Simulation summary

Compound	Symmetry	Case	Method	Result
Sc<sub>2</sub>RhIn	#225	(110) surface plane	the study of adsorption in HSE06 (starting from r2SCAN's structures)	adsorption energy of O by HSE06 -2.372 eV
CaHg16Be15Te32	I-4	-	HSEsol	energy of formation -0.4 eV/atom